Calculated properties

Formula, Space group, Case, Functional, Remark, Result
SiO2 on the polar faces of 4H-SiC (model 4), -, C atom (bonded to 1 C at 1.64 Å and 3 Si at 1.90 to 1.92 Å; 3.2 Å from the defect's centre; 1.3 Å into the 4H-SiC from the interface at the Si face (0001) of 4H-SiC) at a regular C-C bond with added 2 H (charge +2; 0.1 Å into the 4H-SiC from the interface at the Si face (0001) of 4H-SiC) in a stack, HSE06 ΔSCF, "atoms' shifts narrowly missed their lab check; one small model of the interface; a bond of the stack has broken; the named bond stays whole, and another breaks", C 1s XPS peak shift toward higher binding energy relative to the mean line inside defect-free 4H-SiC 1.44 eV
hydroxylated MgO(111) surface with 13.1 bridging OH groups per nm², -, "C atom (in C5H7O2, which has no bond to the surface; bonded to H and 2 C) of reacted acetylacetone (enol) (split into C5H7O2 (with no bond to the surface) and H (on O)), 1.09 nm⁻² coverage", r2SCAN+rVV10, other products may be lower, internuclear distance of the carbon-hydrogen bond 1.08 angstrom; r(C-C) 1.41 angstrom; height above the topmost non-hydrogen atom of the adsorbate-free surface 3.4 angstrom
bare monoclinic-phase HfO2 (-111) substrate, -, "S atom (bonded to 2 C, and to Hf of the surface) of intact adsorbed thiophene, 0.76 nm⁻² coverage", r2SCAN on r2SCAN+rVV10 geometries, -, "ground-state Bader charge of S 0.15 e; Bader charge of S with the core hole (hole charge included) -0.02 e; screening electrons gained by the adsorbate with the core hole (Bader count, which overstates charge transfer) 0.16"
bare (110)-oriented Mo, -, "band of the antisymmetric deformation of CH3 bonded to Al and Mo (the lower in wavenumber of 2 such; one mode per cell) at the reacting site after the step AlHMe2 → AlMe2* + H*, 1.1 nm² surface cell", rev-vdW-DF2, not checked against measurements; the product may have lower forms, IR intensity per cell with the field normal to the surface 0.1 km/mol
bixbyite In2O3, "Ia-3, cubic", "(Mo_In + O_i) complex, charge +1, C1 symmetry, local vibrational mode: the 2nd highest of 6", RPBE at r2SCAN's lattice, "its lab check passed, but had no case like this", harmonic frequency 710 1/cm
hexagonal GaN, -, "(Li_Ga + Sc_Ga) complex, charge -2, atom: Li with 4 N at 2.01 to 2.05 Å, part of the defect", r2SCAN, -, ground-state Bader charge of Li 0.83 e
amorphous In-Ga-Zn oxide (In:Ga:Zn = 4:1:1), -, "O atom (neighbours Zn at 2.02 Å (which has 5 O), Zn at 2.03 Å (5 O), In at 2.11 Å (5 O), In at 2.26 Å (6 O)), defect-free, quenched sample 7, 1 eV broadening, energy scale calibrated to ZnO's measured peak", LAK with a full core hole on r2SCAN geometries, such values missed their lab check; a learned potential made the glass, oxygen K-edge photoabsorption onset (defined by σ reaching 0.25 Mb) 531.63 eV; center of mass of the O K-edge XAS spectrum between 528 and 548 eV 538.40 eV; 1st peak energy in O K-XANES (of 3 peaks) 533.7 eV; O K-edge XAS peak position (peak 2 of 3) 537.1 eV; O K-edge XANES peak position (peak 3 of 3) 540.1 eV
HfZrO4, Pc, "Al on Hf's site next to C on O's site, polar orthorhombic phase, Hf and Zr in alternate (001) planes, charge 0, spin 1/2, on the O site with 2 Hf and 1 Zr at a mean 2.11 Å, about C1 symmetry, nucleus: Zr with 7 O at 2.03 to 2.78 Å and 1 C at 2.31 Å, 2.31 Å from the atom with the most spin", r2SCAN on HSE06 geometries, -, quadrupolar coupling constant of ⁹¹Zr 23.5 MHz; local spin population from Voronoi analysis -0.002 electrons
Ti5Si3, P63/mcm, "N at a vacancy of Si near Si on Ti's site, replacing one 4d Ti atom", r2SCAN + defect scattering theory, "not checked against measurements; only the initial slope, as a whole at.% may add far less; probably only metastable against splitting into two defects", orientationally averaged specific residual resistivity (dilute limit) 113 μΩ cm per at.%; dilute-limit defect resistivity per at.% for current along a 133 μΩ cm per at.%; dilute-limit defect resistivity per at.% for current along c 73.4 μΩ cm per at.%
amorphous In-Zn-O with In:Zn = 1:5, -, "Zn atom (bonded to 4 O; 3.13 Å from the defect) at an O vacancy holding one H (charge -1; as H on metal; the missing O was bonded to 4 Zn; nearest metals Zn at 1.9 Å, Zn at 1.9 Å, Zn at 2.0 Å, Zn at 2.5 Å and In at 3.0 Å)", HSE06 on r2SCAN geometries, "such values missed their lab check; a learned potential made the glass; it may ionize in a larger cell; metals trap two of the electrons, and in HSE06 such forms are almost never as stable as charge +1", ⁶⁷Zn quadrupolar coupling constant C_Q 17.9 MHz
In on Ti's site in amorphous Ti47N33O20, -, mean over sites, RPBE on r2SCAN geometries, not checked against measurements; a learned potential made the glass; only 2 sites gave a value; sites were chosen for an easy hop of the host's atom, "solute–vacancy binding energy for an adjacent Ti vacancy (positive = attraction) 0.26 eV; migration barrier into a neighboring Ti vacancy 0.24 eV; vacancy-mechanism activation energy referenced to Ti self-diffusion, ΔEm − Eb with Eb positive for attraction -0.98 eV"
a shorted capacitor of polar (Pca21) ZrO2 (001) between W(110) electrodes, -, "8 cation planes thick, bcc W strained to fit the film, abrupt single-domain model, polarization counted from cubic fluorite, with 1 O added for each outermost cation at its top interface", PBEsol with a finer k-mesh on r2SCAN+rVV10 geometries, not checked against measurements, energy of the up-polarized state relative to the down-polarized state -0.04 J m-2
P replacing Si near the interface of HfO2 on Si(001), -, "0.4 Å deep in Si, interface 1, top HfO2/Si(001) interface", HISS, one site in one model; includes a wider rearrangement of the stack; the same calculation in HSE06 missed its lab check, thermodynamic transition level ε(+1/-1) relative to the Si valence band maximum 1.30 eV
an Al dangling bond (backed by three N) with Ge in place of the Al near the interface of Si3N4 on the polar faces of Al0.25Ga0.75N, -, "0.7 Å into the Al0.25Ga0.75N from interface 1, the metal face, (0001), of Al0.25Ga0.75N against Si3N4", TASK, one site in one model; the same calculation in HSE06 missed its lab check, energy of the +1/0 transition level relative to the valence-band edge of Al0.25Ga0.75N 1.19 eV
bare β-Si3N4 (10-10) surface, -, "Cl atom (bonded to Si of the surface) of reacted SiMe3Cl (split into C3H9Si (on N) and Cl (on Si)), 0.76 nm⁻² coverage", PBEsol ΔSCF on r2SCAN+rVV10 geometries, not checked against measurements; other products may be lower, ΔBE(Cl 2p3/2) relative to gas-phase (CH3)3SiCl (Cl bonded to Si) 0.05 eV
non-crystalline In–Ga–Zn oxide with [In]:[Ga]:[Zn] = 1:3:2, -, "O atom (bonded to 2 In, 1 Ga and 1 Zn; to 1 In, 1 Ga and 2 Zn without the defect; 3.95 Å from the defect) at interstitial H (charge +1; as a hydroxyl; nearest metals Zn at 2.3 Å, In at 2.6 Å, Ga at 2.8 Å, Zn at 2.9 Å and Ga at 2.9 Å)", r2SCAN, such values missed their lab check; a learned potential made the glass; includes a lasting rearrangement of the glass, NQCC C_Q for ¹⁷O 3.20 MHz; quadrupole asymmetry parameter η 0.22
clean (100)-oriented TiN surface, -, "O atom (in C6H5CoO; bonded to C, and to Ti of the surface) of the adsorbed product of the step CoCp(CO)2 → Co(C5H5)(CO)* + CO*, 0.86 nm⁻² coverage", RPBE ΔSCF on r2SCAN+rVV10 geometries, "its lab check passed, but had no case like this; the product may have lower forms", "binding energy of the O 1s photoemission line (zero at the Fermi level, calibrated using one measured line) 532.12 eV"
polar orthorhombic (Pca21) ZrO2 with Mg on 3.12% of the cation sites and W on 3.12% of the cation sites, -, "σ = 0, Zr30MgWO64 SQS (one configuration), homogeneous P reversal through Pbcm, O anions traversing the metal planes", PBEsol, the same calculation in r2SCAN+rVV10 missed its lab check; real films switch at far lower fields, "intrinsic Ec from the steepest slope of the path (forward) 14.6 MV/cm; intrinsic switching field from the maximum slope of the energy path, backward 14.6 MV/cm"
the aqueous cleavage of the Si-O bond of Si(OSiH3)F2-OSiH3 (a cluster model of SiO2) by H3PO4, -, "4 further explicit waters, etchant at 1 mol/L, associative path", PBE0-D3(BJ)/SMD//B3LYP-D4, this method missed its lab check, "ΔG of the reactant complex vs. separated reactants (25 °C) 29.5 kJ mol⁻¹; relative Gibbs energy of TS1 (Si-O formation, 25 °C, separated reactants taken as zero) 49.7 kJ mol⁻¹; Gibbs free energy of the first intermediate (adduct) relative to the separated reactants at 25 °C 31.4 kJ mol⁻¹; second-intermediate free energy referenced to the free reactants (adduct, 25 °C) 46.5 kJ mol⁻¹; relative Gibbs energy of TS3 (Si-O scission, 25 °C, separated reactants = 0) 56.4 kJ mol⁻¹; relative free energy of the product complex (PC) at 25 °C, with the sum of the isolated reactants set to zero 46.1 kJ mol⁻¹"
TiO2, "I41/amd, tetragonal", "anatase structure, shear on the (011) plane along [100], all other stress components relaxed", r2SCAN, -, volumetric strain at a shear strain of 1.4% 0.0 %; volumetric strain at a shear strain of 3.5% 0.0 %; volumetric strain at a shear strain of 7% -0.1 %; volumetric strain at a shear strain of 10.5% -0.1 %; volumetric strain at a shear strain of 12.2% -0.2 %; volumetric strain at a shear strain of 14% -0.3 %
elementary step Mo(NH3)I3* → MoI3* + NH3* on the Mo/N termination of β-Mo2N(001), -, -, harmonic transition-state theory on r2SCAN+rVV10//rev-vdW-DF2, "the same calculation in rev-vdW-DF2 missed its lab check on barriers; may include the slab's own magnetism; close to its periodic image, so may depend on the cell's size; no saddle, as the path falls straight to the products; further bonds break past the saddle", log10 of the forward rate constant in s⁻¹ at 200 °C 13.0; log10 of the forward rate constant in s⁻¹ at 300 °C 13.0; log10 of the forward rate constant in s⁻¹ at 400 °C 13.0
"Si(111), with one OH on each top Si atom", -, "reaction O-H* + AlMe3 → O-AlMe2* + CH4 (first ligand exchange), cell area 1.15 nm²", HSE06-D3(BJ)//r2SCAN+rVV10, r2SCAN+rVV10 missed its lab check on barriers, activation energy from the adsorbed state 0.46 eV; ΔE‡ relative to separated reactants -0.68 eV; reverse barrier from the adsorbed products 1.48 eV
a single Pb adatom on Hf(0001), -, -, transition-state theory on PBEsol, the same calculation in r2SCAN+rVV10 missed its lab check on barriers, k_hop per path along the easiest direction (T = 25 °C) 6.5e+09 s⁻¹; k_hop per path along the easiest direction (T = 100 °C) 1.8e+10 s⁻¹
BBr3 + (CH3)3CNH2 → BBr2NHC(CH3)3 + HBr (gas-phase protonolysis), -, -, transition-state theory with Eckart tunneling on PBE0-D3(BJ)//ωB97X-D3(BJ), "the same calculation in ωB97M-V missed its lab check on rates; overstated, as the saddle lies below the reactants", log10 k_HPL at 100 °C (k in cm³/molecule/s) -11.9; log10 k_HPL at 200 °C (k in cm³/molecule/s) -12.6; log10 k_HPL at 300 °C (k in cm³/molecule/s) -13.1; log10 k_HPL at 400 °C (k in cm³/molecule/s) -13.4
the reaction Sc(cyclo[CCHCHCHCH])Cp2* → ScCp2* + cyclo[CCHCHCHCH]* on Sc/Si-terminated ScSi(010) (axes c < a < b), -, -, harmonic transition-state theory on optB88-vdW//rev-vdW-DF2, "the same calculation in rev-vdW-DF2 missed its lab check on barriers; the saddle has no imaginary mode on a rigid slab; the barrier may be too low, as DFT didn't follow the whole path", log10 of the reverse reaction rate per site in s⁻¹ at unit coverages and 300 °C 6.2
zinc-blende ZnTe, -, "point defect H_i, net magnetization 1 μB (q = 0), 0 μB (q = -1)", r2SCAN, one charge is never the lowest (negative U); from an extrapolated curve; such values missed their lab check, structural relaxation energy of the q = 0 state from the atomic positions of the q = -1 state 1.00 eV
gas-phase dissociation Nb(SiMe3)Cl4 → Nb(SiMe3)Cl3 + Cl, -, -, B2GP-PLYP-D3(BJ)//ωB97X-D3(BJ), not checked against measurements, BDE(0 K) 3.46 eV
non-crystalline In–Ga–Zn oxide with [In]:[Ga]:[Zn] = 2:2:1, -, "O atom (neighbours Ga at 1.83 Å (which has 4 O), Ga at 1.84 Å (4 O), In at 2.27 Å (6 O)), defect-free, melt-quenched sample 8, broadened by 1 eV, energy scale aligned to the experimental peak of ZnO", r2SCAN with half a core hole, not checked against measurements; a learned potential made the glass, "O K-edge σ_abs at peak 1 of 4 0.69 Mb; σ_abs at O K-edge peak 2 of 4 0.96 Mb; σ_peak (O K-edge XAS, peak 3 of 4) 1.14 Mb; O K-edge XAS intensity at the top of peak 4 of 4 (as a cross section) 0.53 Mb"
gas-phase dissociation LaCl2(NHtBu)⁻ → LaCl2⁻ + NHtBu, -, -, ωB97M-V//ωB97X-D3(BJ), not checked against measurements, ΔE_diss(0 K) 3.67 eV
an extra Sr atom in hydrogenated amorphous silicon carbide (SiC:H) with 42% H, -, "charge 0, mean over cells", PBEsol on r2SCAN geometries, not checked against measurements; the glass is a bond-switching model; a lower path may be missing; charge or spin leaves the guest in some cells, activation barrier for moving 10 Å from the ground-state site 2.62 eV
amorphous InGaZnO4, -, "reaction Zn-O + NH3 → Zn-NH2 + H-O of one molecule with one Zn-O bond, at one 1.97 Å bond picked as typical, with the attacked Zn bonded to 5 O, and the leaving O to 1 Zn and 3 In at angles of 92°, 115° and 139° to the bond, at the transition state", r2SCAN+rVV10, a learned potential made the glass; other bonds change too; the attacked bond doesn't fully break, Bader charge on the attacked Zn atom 1.29 e; leaving O Bader charge -1.28 e; net atomic charge of the molecule's N from Bader analysis -1.35 e; Bader charge q(H) of the transferred atom 0.59 e
2H-MoSe2, P63/mmc, "Ce on Mo's site, with the pure elements as reservoirs", rev-vdW-DF2 with HSE06 band edges, not checked against measurements, energy of defect formation with the Fermi level at the gap centre 0.01 eV; preferred defect charge q with the electron chemical potential at mid-gap -2 e